First-principles data

At the transition-state theory on HSE06-D3(BJ)//r²SCAN+rVV10 level, the reaction O-H* + Hf(MeCp)2Me(OMe) → O-Hf(MeCp)2(OMe)* + CH4 (Hf(MeCp)2Me(OMe) = methoxo(methyl)bis(methylcyclopentadienyl)hafnium) at a full inhibitor layer of (dimethylamino)trimethylsilane (bound by SiMe3(NMe2) + H* → SiC3H9* + C2H7N; 2.8 per nm²) on a-SiO2 with an OH site density of 4.1 sites/nm² (1.45 nm² cell, gas at 10 Pa) (remark: not checked against measurements; a structure isn't fully relaxed; from a constrained structure, not a true saddle; one patch of a glass that a learned potential made; the slab has a lower form; with estimated vibrations) shows a log10 of the rate constant of the reaction from the adsorbed state in s⁻¹ (250 °C) of -24.0.